With r2SCAN+rVV10//rev-vdW-DF2, we obtain for CH₂(ads) on Ru(0001) with an initial EtCp coverage of 1.9 per nm² (cell cross-section 1.59 nm^2) (remark: the same calculation in rev-vdW-DF2 missed its lab check on clean surfaces; the clean surface's cell may differ in width) a shift in adsorption energy vs. the clean surface (positive if weaker) of 0.13 eV.
Calculations on CO-precovered Mo(110) (12.5 CO per nm²) with adsorbed H₂ (cell cross-section 1.12 nm^2) with RPBE//rev-vdW-DF2 (remark: the same calculation in rev-vdW-DF2 missed its lab check on clean surfaces; it may split as it lands; it binds differently on the clean surface) yield a shift in adsorption energy vs. the clean surface (positive if weaker) of 0.21 eV.